Calculated properties

gaseous InCl2(iPr-amd), name: dichloro(N,N'-diisopropylacetamidinato)indium by G0W0@ωB97X-D3(BJ)//ωB97X-D3(BJ) (remark: not checked against measurements) -> binding energy of occupied level 32 counted down from the HOMO, degenerate levels counted once 29.8 eV